First-principles data

Q: What does PBEsol on HSE06 geometries give for Mn on Zn's site in wurtzite ZnO (P63mc) (charge 0, spin 5/2, about C3v symmetry)?
A: The total net spin on manganese atoms is 4.45 electrons, the total net spin on oxygen atoms is 0.43 electrons and the total net spin on zinc atoms is 0.12 electrons.